Calculated properties

r²SCAN run on cubic AlW3 in No. 223, (310)-oriented surface finished: E_surf = 3.30 J m-2
r2SCAN+rVV10 run on trigonal BFeSe3 in No. 164 finished: D_calc = 5.62 g cm⁻³, decomposition energy (negative if stable) = 174 meV per atom, E_coh = 3.99 eV atom⁻¹, density of states at the Fermi level = 0.30 per eV per atom
r²SCAN run on triclinic Ag3F6MnNO3 in No. 1 finished: average volume per atom = 13.3 Å3/atom
r2SCAN+rVV10 run on tetragonal Ga2GeSb in No. 139 finished: total magnetic moment per atom = 0.00 μB per atom